Simulation summary

- CdHgSe3Zn (P3m1): MACE-MPA-0 (machine-learned potential) (remark: without LO-TO splitting) highest phonon wavenumber at q = 0 (without LO–TO splitting) 201 cm⁻¹
- CdSnGe2P3As (P1): DFT-HSE06 theoretical E_gap 0.00 eV
- As3BiRu2 (Pm): r²SCAN+rVV10 onset energy of strong light absorption (abs. coeff. 10/μm) 1.024 eV, spectral reflectance at 589 nm 47.40 %, RI at 589 nm 4.947, imaginary refractive index (589 nm) 1.501, RI at 193 nm 1.161, imaginary refractive index (193 nm) 2.633
- CoNbTa2Zr2 (C2/m): DFT-PBEsol formation energy -0.10 eV atom⁻¹
- Ba6CuNi (P-31c): PET-OMat-S (machine-learned potential) volume 49.8 Å3/atom
- CdPb3S4 (Pmm2): DFT-HSE06 theoretical E_gap 0.90 eV
- Ru2NiSn3 (Cmmm): DFT-PBEsol lowest zone-center optical phonon frequency (negative if imaginary) -67.97 cm⁻¹
- Ge3Si2Y2 (C2/m): r²SCAN+rVV10 formation energy -0.48 eV atom⁻¹
- Ba2Cu4Sn3Bi (P-4m2): DFT-r2SCAN formation energy -0.34 eV atom⁻¹
- Bi2Lu3P (P-3m1): PET-OMat-S (machine-learned potential) volume 26.8 Å3/atom
- RbAs4N3O6 (P6/mmm), on the lattice of KAs4N3O6: r²SCAN+D3(BJ) mean nearest-neighbour (NN) spacing 1.756 Å, Rb-site bond length averaged over the 12 nearest neighbours 3.075 Å
- Cs3SO4H (P-43m): DFT-HSE06 formation energy -1.57 eV atom⁻¹